Calculated properties

r2SCAN gives Mo5O2F13 (space group No. 65) a maximum magnetic moment on an individual atom of 1.67 μ_B, a magnetisation μ0M of 0.00 T, an abs((N_↑ − N_↓)/(N_↑ + N_↓)) at EF of 0.0 % and an energy gain of the FM state over the most stable alternative spin configuration of -62 meV per magnetic atom.